r2SCAN+rVV10 gives the reaction O-H* + MoO2(acac)2 → O-MoO2(acac)* + Hacac (MoO2(acac)2 = bis(acetylacetonato)dioxomolybdenum) on β-Si3N4(0001) surface with OH and NH densities of 6.0 and 6.0 nm⁻², respectively (1.50 nm² cell) (remark: this method missed its lab check on barriers; the slab has a lower form) a transition-state energy relative to the adsorbed state of 0.70 eV and a ΔE_TS (vs. separated reactants) of -0.69 eV.
r2SCAN+rVV10 predicts that the reaction N-H* + PH2(tBu) → N-PH(tBu)* + H2 (PH2(tBu) = (tert-butyl)phosphine) on a-Si2N2O with mixed termination (1.7 NH2 + 3.4 OH + 3.4 NH per nm²) (1.18 nm² cell) (remark: its edge-sharing tetrahedra may be unusually reactive; one patch of a glass that a learned potential made; the slab has a lower form) has a bond distance of the new P-N bond in the final state of 1.71 angstrom.
HSE06 on r2SCAN geometries gives an O atom (bonded to 2 Ga and 1 Zn; 3.40 Å from the defect) at interstitial H (charge +1; as a hydroxyl; nearest metals Zn at 2.6 Å, Ga at 2.6 Å, Zn at 2.7 Å, In at 2.8 Å and In at 3.2 Å) in amorphous InGaZnO4 (cooled at 3 K/ps) (remark: such values missed their lab check; a learned potential made the glass; includes a lasting rearrangement of the glass) a ¹⁷O quadrupolar coupling constant C_Q of 5.26 MHz.
harmonic transition-state theory on optB88-vdW//rev-vdW-DF2 gives CH2C(CH2)CH2O* → TMM* + O* on the Ru(10-11) surface (tmm: trimethylenemethane) (remark: the same calculation in rev-vdW-DF2 missed its lab check on barriers) a log10 of the forward rate coefficient in s⁻¹ at 200 °C of 7.9, a log10 of the forward rate coefficient in s⁻¹ at 300 °C of 8.9, a log10 of the forward rate coefficient in s⁻¹ at 400 °C of 9.6 and a log10 of the reverse rate coefficient in s⁻¹ per surface site at 300 °C, for unit coverages of the reacting species of -1.5.
HISS predicts that the N_{O} defect in m-HfO2 (on the O site with 3 Hf neighbours at a mean 2.08 Å, net spin 1 μB at charge 0 and 0 μB at charge -1, in a metastable form at charge -1) (remark: one charge is never the lowest (negative U)) has an offset ΔQ of the potential energy curve minima for charge states 0 and -1 of 2.89 amu^½ Å and a maximum displacement of any atom between the q = 0 and q = -1 geometries of 0.14 angstrom.
r2SCAN+rVV10 gives the etch step HBr(g) → Br (on 1 Ga) + H (on 1 As) (HBr splitting its H-Br bond, starting over Ga and As) on clean (110) facet of GaAs (1.35 nm² cell) (remark: not checked against measurements) a pre-reaction adsorption energy (negative = favorable) of -0.39 eV, a product energy relative to the separated reactants of -1.24 eV and an energy of the same dissociation (from the separated reactants to its lowest product found, which may be bonded otherwise than in the equation) of -1.45 eV.
harmonic transition-state theory on optB88-vdW//rev-vdW-DF2 predicts that the surface reaction SiH3N(C(CH3)(NCH3))(CH3)(ads) → Me-amd(ads) + SiH3(ads) on RhSi(011) (MnP structure, Si termination, b < a < c) (Me-amd: N,N'-dimethylacetamidinate) (remark: the same calculation in rev-vdW-DF2 missed its lab check on barriers; a lower path, on which other bonds change too, may exist; it probably has a faster way to split; only an estimate, as no saddle converged) has a log10 of the forward rate coefficient in s⁻¹ at 200 °C of 6.8, a log10 of the forward rate coefficient in s⁻¹ at 300 °C of 7.9, a log10 of the forward rate coefficient in s⁻¹ at 400 °C of 8.6, a log10 of the reverse rate coefficient in s⁻¹ per surface site at 300 °C, for unit coverages of the reacting species of -0.7 and a log10 γ at 300 °C, γ = reaction probability per gas-surface collision of 0.0.
r2SCAN+rVV10 gives single Sn atom on free-standing monolayer 1H-MoSe2 with a single Mo vacancy (remark: not checked against measurements; leaving the opening costs more) a through-sheet diffusion barrier from the deepest site of 2.05 eV.
LAK on r2SCAN geometries predicts that a Ga atom (bonded to 4 O at 1.81 to 1.91 Å) (the lower in coupling of 2 such) in a-In–Ga–Zn–O with cation ratio In:Ga:Zn = 1:3:2 (defect-free, quenched sample 5) (remark: such values missed their lab check; a learned potential made the glass) has a NQCC C_Q for Ga-71 of -21.0 MHz.
a mean-field microkinetic model on r2SCAN+rVV10//rev-vdW-DF2 (worse than guessing on published processes) predicts that thermal ALD of NiAl on Al/Ni-terminated NiAl(110) from NiCl2, then Al(N(CH3)2)3, then H2 (doses: 10 Pa for 2 s then 100 Pa for 10 s then 100 Pa for 10 s, with 5 s purges) (remark: this model missed its lab check; growth from the precursor alone may be false; self-limited growth; the amount may depend on the film's assumed reach) has a net per-cycle Al growth at 300 °C of 8.5 atoms/nm² and a net per-cycle Ni growth at 300 °C of 8.3 atoms/nm².
rev-vdW-DF2 on r2SCAN+rVV10 geometries predicts that single Au atom on freestanding pristine monolayer WS2 in the 1H phase (remark: the same calculation in r2SCAN+rVV10 missed its lab check) has an E_ads at the most favorable site, referenced to the isolated atom, positive for binding of 0.82 eV and a transition-state energy for penetration relative to the free atom of 6.40 eV.
B2GP-PLYP-D3(BJ)//ωB97X-D3(BJ) gives the gas-phase dissociative electron attachment e⁻ + ZnEt(SH) → ZnEt⁻ + SH (remark: not checked against measurements) a thermochemical onset at 0 K of 2.88 eV.
HSE06 on r2SCAN geometries predicts that an O atom (bonded to 2 Ga; 3.90 Å from the defect) at an O vacancy holding one H (charge -1; as H on metal; the missing O was bonded to 3 Ga; nearest metals Ga at 1.7 Å, Ga at 1.8 Å, Ga at 2.5 Å, Ga at 3.0 Å and Ga at 3.7 Å) in Ga2O3 (amorphous) (remark: such values missed their lab check; a learned potential made the glass; metals trap two of the electrons, and in HSE06 such forms are almost never as stable as charge +1; the sign means little, as η is near 1) has a ¹⁷O quadrupolar coupling constant C_Q of -5.17 MHz.
r2SCAN+rVV10 predicts that polar o-ZrO2 with 12.5% of the cations replaced by Cr and 3.12% of the O sites left vacant as compensation (stress-free, one quasi-random Zr28Cr4O62 cell) (remark: not checked against measurements) has an a of 5.237 angstrom, a b-axis lattice constant of 5.031 angstrom and a lattice parameter c of 5.077 angstrom.
PBEsol (partly with r2SCAN force constants) + T-matrix and Boltzmann transport gives the Te_{C} defect in 4H-SiC (4H polytype, quasi-cubic (k) C site, charge +2, no free-carrier scattering, 1e20 defects/cm³, averaged over directions) (remark: the same calculation in r2SCAN missed its lab check on dopants that give free carriers; the defect's scattering is probably a little low; from a small supercell, whose images affect the defect strongly) a lattice thermal conductivity at 300 K with defect scattering from force-constant changes only of 250 W m-1 K-1.
r2SCAN gives an O atom (bonded to 2 In, 1 Ga and 1 Zn; 2.85 Å from the defect) at interstitial H (charge -1; as H on metal; nearest metals Ga at 1.8 Å, In at 2.0 Å, In at 2.7 Å, In at 3.0 Å and Ga at 3.0 Å) in amorphous In-Ga-Zn oxide (In:Ga:Zn = 2:2:1) (remark: not checked against measurements; a learned potential made the glass; usually not the lowest form at this charge; without the cell's charged background, about 0.2 eV higher per unit of positive charge; with the core hole its sign may differ) an initial-state O 1s binding energy relative to the average for oxygen in the defect-free film of 0.22 eV and an initial-state contribution to the O 1s binding energy shift, referenced to the same atom with no defect present of 0.11 eV.
r2SCAN predicts that an O atom (bonded to 1 In and 2 Ga; 3.43 Å from the defect) at an O vacancy (charge +2; the missing O was bonded to 2 In and 1 Ga; nearest metals In at 2.2 Å, Ga at 2.9 Å, Zn at 3.2 Å, In at 3.4 Å and Ga at 3.8 Å) in a-In–Ga–Zn–O with cation ratio In:Ga:Zn = 2:1:1 (remark: such values missed their lab check; a learned potential made the glass) has a ¹⁷O quadrupolar coupling constant C_Q of 5.32 MHz and an asymmetry parameter η of the electric field gradient tensor of 0.69.
r2SCAN gives a Zn atom (bonded to 4 O; to 5 O without the defect; 2.58 Å from the defect) at an O vacancy holding one H (charge -1; as H on metal; the missing O was bonded to 2 Ga and 2 Zn; nearest metals Ga at 1.3 Å, Zn at 1.8 Å, Zn at 2.0 Å, Zn at 3.1 Å and Ga at 3.6 Å) in a-In–Ga–Zn–O with cation ratio In:Ga:Zn = 1:3:6 (remark: such values missed their lab check; a learned potential made the glass; metals trap two of the electrons, and in HSE06 such forms are almost never as stable as charge +1; includes a lasting rearrangement of the glass) a nuclear quadrupole coupling constant C_Q of ⁶⁷Zn of 29.7 MHz and an asymmetry parameter η of the electric field gradient tensor of 0.34.
r2SCAN predicts that PtLi2H2 (Immm) (r2SCAN structure, axes a < b < c) has a ρ₀λ product along a (constant mean free path approximation) of 15.8 ×10⁻¹⁶ Ω m², a product of bulk resistivity and electron mean free path for current along b, with constant mean free path of 23.0 ×10⁻¹⁶ Ω m², a product of bulk resistivity and electron mean free path for current along c, with constant mean free path of 527 ×10⁻¹⁶ Ω m² and a resistivity scaling figure of merit ρλ (constant-λ approximation, from orientation-averaged σ) of 27.7 ×10⁻¹⁶ Ω m².
PBEsol predicts that polar orthorhombic (Pca21) ZrO2 with Ti on 6.25% of the cation sites ((111) film at +2% biaxial strain, one quasi-random Zr30Ti2O64 cell, uniform polarization reversal with the polar and spacer layers swapping roles) (remark: not checked against measurements) has a transition-state energy for polarization switching, relative to the initial polar state of 21.3 meV per formula unit, an energy difference between the reversed and initial states at fixed dopant positions of 0.0 meV per formula unit and a half the switched polarization along c of 44.5 μC/cm2.
LAK on r2SCAN geometries predicts that an O atom (bonded to 2 In and 2 Zn; 2.66 Å from the defect) at an O vacancy (charge 0; the missing O was bonded to 1 In and 3 Zn; nearest metals In at 1.2 Å, Zn at 2.0 Å, Zn at 2.4 Å, Zn at 2.8 Å and Zn at 3.3 Å) in amorphous In-Ga-Zn oxide (In:Ga:Zn = 3:1:1) (remark: such values missed their lab check; a learned potential made the glass) has a ¹⁷O quadrupolar coupling constant C_Q of 3.77 MHz.
transition-state theory on rev-vdW-DF2//r2SCAN+rVV10 predicts that the reaction MoCl5 → MoCl4* + Cl* at a full inhibitor layer of pyrrole (bound by pyrrole → C4H4N* + ½ H2; 4.7 per nm²), less one molecule per cell, on clean (110) facet of W (1.48 nm² cell, gas at 10 Pa) (remark: not checked against measurements; from a constrained structure, not a true saddle; the product can fall back, so it assumes a further step that takes 1 s; with estimated vibrations) has a log10(r_net / s⁻¹) per site at 250 °C, competing reactions neglected of 4.0, a log10(r_net / s⁻¹) per site at 400 °C, competing reactions neglected of 0.5 and a log10(r_net / s⁻¹) per site at 550 °C, competing reactions neglected of -2.1.
r2SCAN predicts that an O atom (bonded to 3 In and 1 Ga; 3.95 Å from the defect) at interstitial H (charge +1; as a hydroxyl; nearest metals In at 2.5 Å, In at 2.7 Å, In at 2.7 Å, Ga at 2.8 Å and Ga at 2.9 Å) in amorphous oxide of In and Ga in the atomic ratio 3:1 (remark: such values missed their lab check; a learned potential made the glass; includes a lasting rearrangement of the glass) has a ¹⁷O quadrupolar coupling constant C_Q of -2.97 MHz and an asymmetry parameter η of the electric field gradient tensor of 0.08.
G0W0 from r2SCAN + r2SCAN relaxation energies gives the N_{i} defect in zinc blende Ge0.5Si0.5 (remark: a lower state may be missing; not converged with the cell's size; not checked against measurements) a donor level (1+/0) above E_v of 0.43 eV and an acceptor ionization energy (0/1-) of 0.65 eV.
r2SCAN+rVV10//rev-vdW-DF2 predicts that the reaction cyclo[CCH(O)CH2CH2CCHCH2CH]* + O* → cyclo[CCH(O)CH2CH2CCHCHCH]* + OH* on Rh(211) (remark: not checked against measurements; the slab's lower magnetic state isn't used) has a ΔE_rxn (species adsorbed separately) of -0.87 eV.
PBE0-D3(BJ)//ωB97X-D3(BJ) gives cleavage of the SiCl2–H bond in gas-phase SiHCl2 (remark: not checked against measurements) a BDE at 0 K of 2.06 eV.
HISS gives an O vacancy in amorphous In-Ga oxide (In:Ga = 1:2) (180-atom sample no. 8, Fermi level at the conduction band minimum, against ½O2) (remark: a learned potential made the glass; not checked against measurements; corrected for the glass's own relaxation) a formation energy of the energetically most favourable site, charge +2 of 2.89 eV.
LC-ωPBE-D3(BJ)/SMD//B3LYP-D4 predicts that the Si–N bond-breaking reaction of Si(NHSiH3)2(OH)-NHSiH3 (a cluster representing silicon nitride) with HF and H3PO4 in water (3 further explicit waters, etchant at 1 mol/L, its parts already together, associative path) (remark: this method missed its lab check; the change with temperature is unreliable; another path, with a much lower barrier, may be taken instead; ωB97M-V's Si-N barriers are far below those from measured etch rates) has a lg(k/s⁻¹) per bond from Eyring theory at 80 °C and c(preassociated etchant) = 1 mol/L of 0.0 and a lg(k/s⁻¹) per bond from Eyring theory at 160 °C and c(preassociated etchant) = 1 mol/L of 2.6.
r2SCAN with spin–orbit coupling + Boltzmann transport with a constant mean free path gives In2Mg5 (Ibam) (r2SCAN structure, axes c < a < b) (remark: the same calculation in r2SCAN missed its lab check) an apparent Hall density at T = 295 K based on the magnitude of the average R_H of 6.60 ×10²² cm⁻³ and a Hall mobility μ_H at 295 K per nanometer of mean free path of 0.587 cm²/Vs.
ωB97X-D3(BJ) gives the transition state of the gas-phase abstraction MoH2Cp2 + O → MoHCp2 + OH (triplet path) a breaking Mo–H bond length of 1.68 angstrom, a Mayer bond order of the scissile molybdenum–hydrogen bond of 0.70, an incipient O–H bond distance of 1.58 angstrom and an O–H Mayer bond order (forming bond) of 0.18.
ωB97M(2) with measured sublimation enthalpies gives the reaction 3 MoO2Cl2(g) + 4 H2(g) → Mo(s) + 2 MoOCl3(g) + 4 H2O(g) (remark: the same calculation in ωB97M-V missed its lab check) a ΔH(298 K) of reaction of -0.01 eV.
PBEsol gives magnesium cluster (n = 5) on a monolayer WSe2 support (unreacted with the surface) (remark: the same calculation in r2SCAN+rVV10 missed its lab check) an energy of the heaped or upright form less the flat-lying form of 0.32 eV.